Calculated properties

Formula, Symmetry, System, Theory, E_f [eV]
TiSiO4, "Cmmm, orthorhombic", "neutral Ti antisite on the Si site, -2% biaxial epitaxial strain on (001) (ordered-phase indexing), 24-atom simulation cell, elemental phases as reference", PBE, -1.0